Task: estimate the r2SCAN+rVV10 result for wurtzite AlN co-doped with Ga (16.7% of cation sites) and La (16.7% of cation sites) (cell and ions relaxed to zero stress, one Al32Ga8La8N48 SQS cell, single ferroelectric domain) (remark: this method missed its lab check).
Answer: piezoelectric tensor component d33 5.5 pm/V, piezoelectric tensor component d31 -2.7 pm/V, piezoelectric tensor component d15 -6.8 pm/V and thin-film piezoelectric coefficient d33,f along c, substrate-clamped 3.79 pm/V

Q: What does HISS give for vacant O site in amorphous Ga2O3 (number of atoms: 180, sample index: 3, Fermi level: CBM, reference: ½O2) (remark: a learned potential made the glass; not checked against measurements)?
A: The sum of the lowest formation energy and the long-range migration barrier, charge +2 is 6.14 eV.

Q: What does rev-vdW-DF2 give for the band of the Si-H stretch of SiH bonded to three Si (3 modes per cell) at the reacting site after the step SiHCl3(g) → SiHCl2* + Cl* (at two bonded surface atoms (bare Si and bare Si)) on otherwise hydrogen-covered silicon (110) face (A_cell = 1.3 nm²) (remark: the product may have lower forms)?
A: The mean harmonic wavenumber weighted by IR intensity is 2105 cm⁻¹.

Q: What does ωB97M-V//ωB97X-D3(BJ) give for the appearance of H⁺ from gaseous OsH2 under electron impact (co-products: OsH + 2 e⁻) (remark: not checked against measurements)?
A: The Eth (thermochemical, 0 K) is 16.17 eV.